- BaSnO$_{2}$ (Pmmn, no. 59): r²SCAN (remark: doubtful) electron band mass 0.95 m0
- GaAl2B2P5 (R3m), on the lattice of GaAl2B2As5: PET-OMat-S (machine-learned potential) (remark: without LO-TO splitting) highest Γ-point phonon frequency 679 cm-1
- B2 AuZn: r²SCAN+rVV10 electronic density of states near the Fermi level (within about 0.2 eV) 0.222 states/eV per atom, mean Fermi speed 15.87 10⁵ m/s
- GeSi$_{5}$C$_{6}$ (Pmm2, no. 25): HSE calculated bandgap energy 2.16 eV
- Li$_{4}$NBr (R$\bar{3}$m, no. 166): DD-RSH-CAM calculated E$_{g}$^dir 3.709 eV
- RhCuAg$_{4}$ (Pmmm, no. 47): BLYP electronic density of states near the Fermi level (within about 0.2 eV) 0.581 states/eV per atom, spin polarisation in the vicinity of the Fermi level -25.29 %, maximum site-projected spin moment 0.386 Bohr magnetons
- LiTiRhPb (F$\bar{4}$3m, no. 216): mTASK calculated E$_{g}$^dir 1.774 eV
- Co$_{7}$Al (Fm$\bar{3}$m, no. 225), ε_[001] = -1.5%, uniaxial: r²SCAN electronic density of states near the Fermi level (within about 0.2 eV) 0.658 states/eV per atom, spin polarisation in the vicinity of the Fermi level -62.64 %, maximum site-projected spin moment 1.919 Bohr magnetons, strain energy per atom 0.290 meV/atom, uniaxial stress (+ tensile, − compressive) -0.694 GPa